Calculated properties

compound	space group	case	functional	remark	quadrupole coupling eQVzz/h of ¹⁷O [MHz]
o-HfO₂	Pca2₁	N(O)-N(O) pair, charge +3, spin 1/2, on the O site with 3 Hf at a mean 2.10 Å and the O site with 4 Hf at a mean 2.18 Å, about C1 symmetry, nucleus: O with 3 Hf at 1.96 to 2.12 Å, 3.06 Å from the atom with the most spin	DD-PBE0 on HSE06 geometries	the electron may be partly the host's own; the sign means little, as η is near 1	-1.20